DFT results

| Compound | System | Functional | Remark | Bader atomic charge of the Cu atom taking part in the reaction, at the transition state [e] | Bader atomic charge of the C atom taking part in the reaction, at the transition state [e] | Bader atomic charge of the H atom taking part in the reaction, at the transition state [e] |
|---|---|---|---|---|---|---|
| Cu (111), bare | reaction HfCp(NMe2)3 → C11H22HfN3* + H* (by C-H scission; HfCp(NMe2)3 = (cyclopentadienyl)tris(dimethylamido)hafnium) at a full inhibitor layer of butanethiol (bound by BuSH → C4H9S* + ½ H2; 6.1 per nm²), less one molecule per cell,, 1.48 nm² supercell | r2SCAN+rVV10 | a surface atom is drawn up, over an unknown barrier; an unconfirmed saddle | 0.47 | 0.55 | -0.33 |